Calculated properties

Compound; Case; Functional; Remark; net N atom uptake per ALD cycle at 400 °C [atoms/nm²]; net Ti atom uptake per ALD cycle at 400 °C [atoms/nm²]
thermal ALD of TiN on N/Ti-terminated TiN(100) from TiCl4, then N2H4; doses: 10 Pa for 2 s then 100 Pa for 10 s, with 5 s purges; a mean-field microkinetic model on optB88-vdW//rev-vdW-DF2 (worse than guessing on published processes); "this model missed its lab check; the model lacks some of a nitride's states, so a lack of growth may be false; no growth of TiN; that may be false, as this functional puts deposition too far uphill"; 0.00; 0.00